Rh2Co3 (space group I4/mmm); OFR2; ΔH$_f$ 0.07 eV/atom
Ti$_6$AlPb (space group P-6m2, no. 187); PET-OMAD-S (machine-learned potential); ΔH$_f$ -0.19 eV/atom
CaAgBi (space group P4/nmm); hybrid DFT (HSE06) (remark: doubtful: it includes the strain energy of another functional's geometry); ΔH$_f$ -0.64 eV/atom
Ta$_3$MoSe$_6$Te$_2$ (space group Pmm2, no. 25); PET-MAD-S 1.6 (machine-learned potential) (remark: doubtful: it includes the strain energy of another functional's geometry); ΔH$_f$ -0.75 eV/atom
CuGaAs2Se6 (space group P-31c); DFT (LDA) (remark: doubtful: it includes the strain energy of another functional's geometry); ΔH$_f$ -0.05 eV/atom
Ti$_3$TaMn$_4$ (space group Fmmm, no. 69); hybrid DFT (HSE06) (remark: doubtful: it includes the strain energy of another functional's geometry); ΔH$_f$ 0.54 eV/atom
YNi$_2$In (space group P6$_3$/mmc, no. 194); DFT (LDA) (remark: doubtful: it includes the strain energy of another functional's geometry); ΔH$_f$ -0.43 eV/atom
MoV$_2$N (space group P4/nmm, no. 129); OFR2; ΔH$_f$ -0.46 eV/atom